DFT results

Boron substituting for nitrogen (BN) in silicon carbodiimide nitride (Si₂CN₄) (Aea2, no. 41) (site 8b, first coordination shell 1 × C, average site–C distance 1.21 Å) was studied in HSE06, where its d_min(B–C), q = +2 equals 1.58 angstrom, its B off-site displacement, q = +2 equals 1.26 angstrom, its d_min(B–C), q = +1 equals 1.47 angstrom, its B off-site displacement, q = +1 equals 0.99 angstrom, its d_min(B–C), q = 0 equals 1.39 angstrom and its B off-site displacement, q = 0 equals 0.09 angstrom.